First-principles data

PBEsol predicts that tetragonal AgHf₄In₃ [I4/mmm] (+3% equibiaxial strain in (100), other strain components zero) has a DOS near EF (about ±0.2 eV) of 0.800 states/eV per atom, an E_strained − E_unstrained of 25.81 meV atom⁻¹ and an avg. in-plane stress (+ = tension) of 6.538 GPa.

PBEsol+D3(BJ)-ATM+SOC gives γ′-MoU₂ a DOS near EF (about ±0.2 eV) of 2.299 states/eV per atom and a mean carrier speed at the Fermi energy of 2.024 10⁵ m/s.

WC predicts that tetragonal HgSSnTe [P4/mmm] (external pressure of 2 GPa) has a DOS near EF (about ±0.2 eV) of 0.256 states/eV per atom and a mean carrier speed at the Fermi energy of 7.889 10⁵ m/s.

PBEsol gives tetragonal Co₄Fe₄MnNi [P4mm] a DOS near EF (about ±0.2 eV) of 1.339 states/eV per atom, a spin polarization ratio near the Fermi energy of 0.17 % and a largest atomic spin magnetic moment of 2.296 μB.

PBEsol gives tetragonal PtScSi [I4₁md] a DOS near EF (about ±0.2 eV) of 0.625 states/eV per atom.

rMS-RPBEl predicts that hexagonal GeSe [P6₃/mmc] (external pressure of 0.5 GPa) has a DOS near EF (about ±0.2 eV) of 0.146 states/eV per atom.

AM05 gives tetragonal Au₄Hf [I4/mmm] a DOS near EF (about ±0.2 eV) of 0.441 states/eV per atom.

r2SCAN gives cubic CuIr [Pm3̄m] a DOS near EF (about ±0.2 eV) of 0.784 states/eV per atom, a mean carrier speed at the Fermi energy of 4.981 10⁵ m/s, a spin polarization ratio near the Fermi energy of -20.74 %, a shear modulus (VRH average) of 81.51 GPa, a VRH Young's modulus of 221.4 GPa and a C11 of 288.9 GPa.

r²SCAN+rVV10 predicts that SnSbAs2 [R3m] has a DOS near EF (about ±0.2 eV) of 0.459 states/eV per atom, a mean carrier speed at the Fermi energy of 6.833 10⁵ m/s, a C11 of 89.29 GPa, a C12 of 40.59 GPa, a C13 of 17.70 GPa and a C33 of 36.65 GPa.

LDA gives cubic AlFeOsTi [F4̄3m] ((001) in-plane biaxial strain of +2.4%) a DOS near EF (about ±0.2 eV) of 0.910 states/eV per atom, a mean carrier speed at the Fermi energy of 2.672 10⁵ m/s, a spin polarization ratio near the Fermi energy of -34.07 %, a largest atomic spin magnetic moment of 0.639 μB, an E_MAE (easy axis > 0) of -0.150 meV atom⁻¹ and a MAE per unit volume (positive for easy-axis anisotropy) of -1.843 MJ/m³.

r2SCAN gives CaCrRh2 [P4/mmm] (at 6 GPa) a DOS near EF (about ±0.2 eV) of 0.633 states/eV per atom, a mean carrier speed at the Fermi energy of 4.207 10⁵ m/s, a spin polarization ratio near the Fermi energy of 29.91 %, a largest atomic spin magnetic moment of 2.599 μB and an orbital magnetic moment μL of the most magnetic species of 0.012 μB.

PBEsol gives ZrNi2In3 [P6/mmm] a DOS near EF (about ±0.2 eV) of 0.509 states/eV per atom.

HSE06 predicts that tetragonal Fe₅MnTl₄ [P4/mmm] (in the MnFe₅Al₄ lattice) (remark: doubtful: a control may not isolate what it is meant to, or may not be quite as described) has a DOS near EF (about ±0.2 eV) of 0.382 states/eV per atom, a spin polarization ratio near the Fermi energy of -44.82 % and a largest atomic spin magnetic moment of 3.406 μB.

r2SCAN predicts that orthorhombic CaIrPtSn₄Sr [Amm2] ((001) in-plane biaxial strain of -1%) has a DOS near EF (about ±0.2 eV) of 0.370 states/eV per atom, an E_strained − E_unstrained of 2.544 meV atom⁻¹ and an avg. in-plane stress (+ = tension) of -1.783 GPa.

PBEsol gives CV2 [P-3m1] (-2% biaxial strain in the (11-20) plane) a DOS near EF (about ±0.2 eV) of 0.550 states/eV per atom, a mean carrier speed at the Fermi energy of 2.232 10⁵ m/s, an E_strained − E_unstrained of 14.25 meV atom⁻¹ and an avg. in-plane stress (+ = tension) of -11.04 GPa.

PBEsol predicts that monoclinic As₃BIn₄Sb₂ [Cm] (in the Ga₄BAs₃Sb₂ lattice) has a DOS near EF (about ±0.2 eV) of 0.057 states/eV per atom.